r2SCAN meta-GGA predicts that HfZrCoAs in P2₁/m has a Zr quadrupolar coupling constant C_Q (absolute value) of 11.1 MHz, a highest Zr NQR frequency of 3.12 MHz, a principal EFG component V_zz at the Co site of 2.62 ×10²¹ V/m², a quadrupole asymmetry parameter for cobalt of 0.95, a Co quadrupolar coupling constant C_Q (absolute value) of 26.6 MHz and a highest Co NQR frequency of 5.15 MHz. r2SCAN meta-GGA predicts that Ti₂NiZn in P4mm has an E_f of -0.29 eV atom⁻¹. r2SCAN meta-GGA predicts that La₃Ir₂Zn in Pnma has a calculated band gap with SOC of 0.00 eV. r2SCAN meta-GGA predicts that Nb₁₄WSb in Cmmm has a Re(ε) at 633 nm of -6.0 and an Im(ε) at 633 nm of 23. r²SCAN+rVV10 predicts that Sr₄PSe₂Br in P2/m has an electron mass parallel to the b-axis of 0.30 m_e, an effective mass of electrons in the [101] direction of 0.31 m_e and an effective mass of electrons in the [10−1] direction of 1.4 m_e. r2SCAN meta-GGA gives Cs₂Sn(IO₃)₆ in R-3 an E_f of -0.73 eV atom⁻¹. HSE06 hybrid DFT gives calcium zirconate (CaZrO₃) in Cmcm a calculated energy gap of 4.55 eV. r2SCAN meta-GGA predicts that YMg₅Pd₆ in P2/m has an Y 4d projected DOS at the Fermi level (states/eV per Y atom) of 0.74 and a Pd 4d projected DOS at the Fermi level (states/eV per Pd atom) of 0.18.